{"formula": "cadmium telluride", "case": "point defect Cu_{Cd}", "xc": "r2SCAN+rVV10", "minimum Cu–Te interatomic distance in charge state 0 [angstrom]": 2.61, "off-centre displacement of the Cu atom at charge 0 [angstrom]": 0.01}